Calculated properties

Sc2HfN in Immm; GGA-PBEsol; bulk modulus K: 107 GPa
LiCaScF6 in P-6; HSE; bulk modulus K: 92 GPa
MgCd2Zn3O6 in R3; PET-OMat-S (machine-learned potential); bulk modulus K: 107 GPa
InGa2BP3Sb in Amm2; PET-OMat-S (machine-learned potential); bulk modulus K: 70 GPa
KNaMg2Sn4O10F2 in C2/m; GGA-PBEsol; bulk modulus K: 39 GPa
Ga5P2As2Sb in Imm2; GGA-PBEsol; bulk modulus K: 71 GPa
Ti4Pt3Cu in Pmmm; GGA-PBEsol; bulk modulus K: 195 GPa
Ti2N2O in I4/mmm; PET-OMAD-S (machine-learned potential); bulk modulus K: 174 GPa
LiScAuAl in F-43m; MACE-MPA-0 (machine-learned potential); bulk modulus K: 87 GPa
InB4NP4 in R3m; GFN1-xTB (tight binding); bulk modulus K: 138 GPa
KBaAs in F-43m; GGA-PBEsol; bulk modulus K: 24 GPa
Pt2IrSi3 in P4/mmm; GGA-PBEsol; bulk modulus K: 216 GPa
In2Ga2SSe3 in Pm; PET-OMat-S+D3(BJ) (machine-learned potential); bulk modulus K: 30 GPa
Cs4AuBr3 in Cmmm; GAM; bulk modulus K: 11 GPa
Ca3CuSn2 in P4/mmm; GGA-PBEsol; bulk modulus K: 43 GPa
Sr2PI in P-3m1; PET-OMat-S (machine-learned potential); bulk modulus K: 26 GPa